DFT results

trigonal CaMgGe in P31m, point defect Vac_Ge^× (next to 3 Ca and 6 Mg), supercell of 27 atoms by hybrid DFT (HSE06) -> theoretical gap between filled and empty levels 0.000 eV